{"formula": "Ti₃Hf₂C₂N₃", "sg": "R-3m", "case": "V(C)⁰ center, supercell size: 40 atoms, reference: pure elements", "xc": "MACE-MPA-0 (machine-learned potential)", "formation energy [eV]": 1.36}
{"formula": "Sr₂Ni₄AlGe₃", "sg": "P-4m2", "case": "Al(Ni)⁰ center (site 2 of 3), supercell size: 30 atoms, reference: pure elements", "xc": "PET-OMat-S (machine-learned potential)", "formation energy [eV]": 0.08}
{"formula": "Nb₂RuIr₉", "sg": "P4/mmm", "case": "V(Nb)⁰ center, supercell size: 48 atoms, reference: pure elements", "xc": "r2SCAN+SOC", "remark": "doubtful: it includes the strain energy of another functional's geometry", "formation energy [eV]": 3.80}
{"formula": "PdIn₂", "sg": "I4/mcm", "case": "Pdᵢ⁰ center, supercell of 24 atoms, under indium-rich conditions", "xc": "r2SCAN+SOC", "remark": "doubtful: it includes the strain energy of another functional's geometry", "formation energy [eV]": 1.59}